First-principles data

Calculations on the reaction Si2Cl6* → 2 SiCl3* on Si-terminated NbSi2(10-12) precovered with 3.9 CH3O per nm² (1.53 nm² cell) with r2SCAN+rVV10//rev-vdW-DF2 (remark: the same calculation in rev-vdW-DF2 missed its lab check on clean surfaces' barriers; the surface itself rearranges; the layer rearranges into a higher form than its reference, and a lower one may exist; the clean surface's value is doubtful; only an estimate, as no saddle converged; it binds differently on the clean surface) yield a TS energy shift, covered minus clean surface, gas-referenced of 0.46 eV.
With LAK + Landauer transport, we obtain for S substituting for Co at the Σ9 (221)[1-10] symmetric tilt grain boundary in fluorite CoSi2 (0.79 solutes per nm² of boundary) (remark: the same calculation in r2SCAN missed its lab check on pure metals' clean boundaries; the solute hardly binds there; the solute's site lies off the boundary plane; may not be converged) a Δγ_GB (specific resistance change from the clean GB) of 0.070 fΩ m², an area-specific resistance of 2.13 fΩ m², a mean electron reflection probability of 63.2 % and a ballistic Landauer conductance per unit area of 0.2969 ×10¹⁵ S/m².